First-principles data

formula	symmetry	functional	perceptual lightness L*	colour parameter a*	b*	C* value in CIELAB color space
Bi2Ir	Pnnm, No. 58	r²SCAN+rVV10	76	-1	-3	3